{"formula": "BeTl2GeTe4(0 0 1) surface", "sg": "No. 121", "case": "16.4 Å film", "xc": "HSEsol", "remark": "doubtful: it includes the strain energy of another functional's geometry", "surface energy γ [J/m2]": 0.58}
{"formula": "Ta2Al3", "sg": "Fdd2", "case": "(100) surface, 6.8 Å film", "xc": "hybrid DFT (HSE06)", "remark": "doubtful: it includes the strain energy of another functional's geometry", "surface energy γ [J/m2]": 1.74}
{"formula": "TiW2(1 0 1) surface", "sg": "No. 139", "case": "11.9 Å film", "xc": "DFT (PBEsol)", "surface energy γ [J/m2]": 3.32}
{"formula": "MgSO4(1 0 0) surface", "sg": "No. 82", "case": "13.1 Å film", "xc": "r²SCAN+D3(BJ)", "remark": "doubtful: it includes the strain energy of another functional's geometry", "surface energy γ [J/m2]": 0.53}
{"formula": "NbMoCr2C2", "sg": "P4mm", "case": "(110) surface, 8.6 Å film", "xc": "MACE-MPA-0 (machine-learned potential)", "surface energy γ [J/m2]": 2.06}
{"formula": "Al4P2AsSb", "sg": "P3m1", "case": "(11-20) surface, 8.0 Å film", "xc": "DFT (PBEsol)", "surface energy γ [J/m2]": 0.64}
{"formula": "MgTi4InN2(11-20) surface", "sg": "No. 187", "case": "4.6 Å film", "xc": "SevenNet-0 (machine-learned potential)", "surface energy γ [J/m2]": 1.58}
{"formula": "Nb2Te3(1 0 0) surface", "sg": "No. 12", "case": "12.4 Å film", "xc": "DFT (PBEsol)", "surface energy γ [J/m2]": 0.16}
{"formula": "Ga2Ge2O7(0 1 0) surface", "sg": "No. 14", "case": "4.9 Å film", "xc": "MACE-MPA-0 (machine-learned potential)", "surface energy γ [J/m2]": 0.64}
{"formula": "BaZn2AlSn", "sg": "I4mm", "case": "(100) surface, 11.5 Å film", "xc": "DFT (r2SCAN)", "surface energy γ [J/m2]": 0.77}
{"formula": "MgGeN2(1 1 0) surface", "sg": "No. 122", "case": "6.6 Å film", "xc": "rMS-RPBEl", "remark": "doubtful: it includes the strain energy of another functional's geometry", "surface energy γ [J/m2]": 1.66}
{"formula": "AuGa2", "sg": "Fm-3m", "case": "(111) surface, 14.0 Å film", "xc": "WC", "remark": "doubtful: it includes the strain energy of another functional's geometry", "surface energy γ [J/m2]": 0.77}
{"formula": "AlB2As3(1 0 0) surface", "sg": "No. 119", "case": "5.3 Å film", "xc": "DFT (LDA)", "remark": "doubtful: it includes the strain energy of another functional's geometry", "surface energy γ [J/m2]": 1.20}
{"formula": "CoMnS3(0 1 0) surface", "sg": "No. 11", "case": "9.8 Å film", "xc": "DFT (PBEsol)", "remark": "doubtful", "surface energy γ [J/m2]": 0.77}
{"formula": "Mg2ZnTe3(0 1 0) surface", "sg": "No. 9", "case": "20.1 Å film", "xc": "PET-MAD-S 1.6 (machine-learned potential)", "surface energy γ [J/m2]": 0.36}
{"formula": "CoAl6Ge2(10-10) surface", "sg": "No. 189", "case": "23.0 Å film", "xc": "hybrid DFT (HSE06)", "remark": "doubtful: it includes the strain energy of another functional's geometry", "surface energy γ [J/m2]": 0.82}
{"formula": "Sc2S3(0 1 0) surface", "sg": "No. 70", "case": "7.7 Å film", "xc": "DFT (PBEsol)", "surface energy γ [J/m2]": 0.58}
{"formula": "MgHfIr2(1 1 0) surface", "sg": "No. 123", "case": "9.1 Å film", "xc": "DFT (r2SCAN)", "surface energy γ [J/m2]": 2.15}
{"formula": "Sc3Rh2Al", "sg": "P4/mmm", "case": "(110) surface, 9.1 Å film", "xc": "rev-vdW-DF2", "remark": "doubtful: it includes the strain energy of another functional's geometry", "surface energy γ [J/m2]": 1.67}
{"formula": "ThCd2(11-20) surface", "sg": "No. 191", "case": "5.0 Å film", "xc": "HISS", "remark": "doubtful: it includes the strain energy of another functional's geometry", "surface energy γ [J/m2]": 1.00}
{"formula": "Ba2Pt6SiAs", "sg": "R-3m", "case": "(11-20) surface, 6.7 Å film", "xc": "HISS", "remark": "doubtful: it includes the strain energy of another functional's geometry", "surface energy γ [J/m2]": 0.94}
{"formula": "Gd2S3-type Y2O3", "sg": "Pnma", "case": "(001) surface, 19.2 Å film", "xc": "DFT (r2SCAN)", "surface energy γ [J/m2]": 2.03, "expt.": "Y2O3 (cubic, Ia-3): mean surface energy = 1.66 J/m² (surface enthalpy)"}
{"formula": "PdAu2In(1 0 0) surface", "sg": "No. 119", "case": "6.2 Å film", "xc": "PET-OMAD-S (machine-learned potential)", "surface energy γ [J/m2]": 1.17}
{"formula": "ZrPbO4", "sg": "I41/a", "case": "(110) surface, 3.7 Å film", "xc": "SOGGA", "remark": "doubtful: it includes the strain energy of another functional's geometry", "surface energy γ [J/m2]": 0.91}